At the r2SCAN+rVV10 level, Ag2ScInS4 in R-3m shows a maximum eigenvalue of the hole effective-mass tensor of 0.76 m₀, a vertical energy spacing from the valence band edge to the next band below of 0.00 eV, a minimum CB to CB+1 separation ΔE_min around the CBM of 0.78 eV, a closest approach in energy of the top valence band to the next lower band around the VBM of 0.00 eV, a heavier-carrier mean m* of 0.71 m₀ and a contrast between electron and hole directions of 2.4. At the r²SCAN level, SnSb2 in P-3m1 shows a hyperbolic window width ΔE of 0.00 eV, a chroma √(a*² + b*²) of 0.00, a L* colour parameter of 96, an a* of 0.00, a yellowness (b*) of 0.00 and a minimum principal-axis plasma energy ħω_p,min of 9.82 eV. At the HSE06 level, CsCuS in Cmcm shows a calculated direct band gap of 2.70 eV, a density of 3.24 g/cm^3 and an E_hull (compound itself excluded from the hull) of 15 meV/atom. According to G0W0 from r2SCAN (with r2SCAN's spin-orbit coupling added), KBa4Bi3O in I4/mcm has a calculated min. direct gap (G0W0, incl. SOC) of 1.54 eV and a calculated direct QP gap minus fundamental QP gap (G_0W_0, SOC included) of 0.10 eV. At the r²SCAN level, ScMgZr2 in P4/mmm shows a magnetic moment of 0.00 Bohr magnetons per atom. At the r²SCAN level, K3Ba2Bi2H in I-4m2 shows a density of 4.39 g/cm^3, an E_hull (compound itself excluded from the hull) of 114 meV/atom and a cohesive energy of 2.35 eV per atom. Measurements on LiBH4 (Pnma) find a formation enthalpy of -190.8 kJ/mol, or -0.3296 eV/atom (298 K). At the PBE level, LiBH4 in P3m1 shows a formation enthalpy of -0.29 eV per atom. At the HSE06 level, lead bismuth oxyiodide in Cmmm shows a cell volume per atom of 22.8 Å3/atom. According to r²SCAN, β-antimony(III,V) oxide has a maximum eigenvalue of the hole effective-mass tensor of 6.35 m₀, a vertical energy spacing from the valence band edge to the next band below of 0.48 eV, a minimum CB to CB+1 separation ΔE_min around the CBM of 1.18 eV and a closest approach in energy of the top valence band to the next lower band around the VBM of 0.37 eV. According to a learned potential, on a structure that the potential relaxed and DFT didn't, BaPd2H3 in R-3m has a MLIP-relaxed volume (no DFT relaxation) of 15.17 Å3/atom, a MLFF formation energy E_form of the MLFF-optimised structure without DFT re-optimisation of -0.226 eV per atom and a machine-learned force field energy above the hull of competing phases (MLFF-optimised geometry, not optimised by DFT) of 206 meV/atom. At the PBEsol level, ScCuGe in P4/nmm shows a room-temperature resistivity of 20.5 μΩ·cm. At the r2SCAN+rVV10 level, strontium bromoiodide in Pbcm shows a lowest Γ-point optical vibrational wavenumber of 11 cm⁻¹, a maximum phonon frequency ω_max at Γ (with NAC) of 180 cm⁻¹ and an average frequency of the IR-active modes of 12 cm⁻¹. At the r²SCAN level, Ti3AlH in Pm-3m shows a formation enthalpy of -0.41 eV per atom. At the r²SCAN level, CaAu2 in Fd-3m shows a formation enthalpy of -0.65 eV per atom. According to r2SCAN with spin-orbit coupling, Li2MgIrGe in R3m has a r2SCAN mean spin splitting at E_F of 273 meV. According to r2SCAN+D4, Li3LuBi2S6 in P-3m1 has a calculated Kane energy at the minimum direct band gap of 0.60 eV and a calculated absorption onset relative to the band gap of 0.52 eV. According to r²SCAN, T2-W5SiB2 has a density of 15.97 g/cm^3, an E_hull (compound itself excluded from the hull) of -13 meV/atom, a cohesive energy of 7.38 eV per atom and a DOS at E_F of 0.48 per eV per atom. At the r²SCAN level, La4Pt3 in I-43d shows a formation enthalpy of -1.11 eV per atom. At the r²SCAN level, ScAlB4 in P6/mmm shows a calculated E_gap of 0.00 eV. According to r2SCAN+D4, Li2BiSBr3 in P3m1 has a cell volume per atom of 27.0 Å3/atom. At the a symmetry test for polarity (on r2SCAN+D4's structure) level, bismuth(III) telluride in C2/m shows an intrinsic coercive field of 0.0 MV/cm. According to r²SCAN, NaHgBi in P63mc has a density of 8.49 g/cm^3, an E_hull (compound itself excluded from the hull) of 7 meV/atom, a cohesive energy of 1.55 eV per atom and a DOS at E_F of 0.08 per eV per atom. At the r2SCAN+rVV10 level, LiAgHgI4 in I-4 shows a magnetic moment of 0.00 Bohr magnetons per atom. At the HSE06 level, potassium fluorogermanate in P63mc shows a calculated direct band gap of 8.79 eV.